Calculated properties

amorphous GaZnO_x (Ga/Zn = 5/1), Ga atom (bonded to 5 O at 1.87 to 2.16 Å), no defects, quench #4 / HSE06 on r²SCAN geometries (remark: such values missed their lab check; a learned potential made the glass) / ⁷¹Ga NMR quadrupolar coupling parameter C_Q -17.6 MHz
amorphous Ga-Zn oxide (Ga:Zn = 2:1), Ga atom (bonded to 4 O and 1 H; to 4 O without the defect; 1.99 Å from the defect) at an O vacancy holding one H (charge +1; as H on metal; the missing O was bonded to 2 Ga and 1 Zn; nearest metals Ga at 1.6 Å, Zn at 2.4 Å, Ga at 2.4 Å, Ga at 3.1 Å and Ga at 3.1 Å) / HSE06 on r²SCAN geometries (remark: such values missed their lab check; a learned potential made the glass) / ⁷¹Ga NMR quadrupolar coupling parameter C_Q 29.0 MHz